Calculated properties

1. monoclinic zirconium dioxide in P21/c, monoclinic, point defect Os_Zr, 0 charge state, S = 1, near-C1 symmetry: PBEsol on HSE06 geometries net spin on all the O atoms 0.54 electrons, net spin on all the Os atoms 1.39 electrons, net spin on all the Zr atoms 0.07 electrons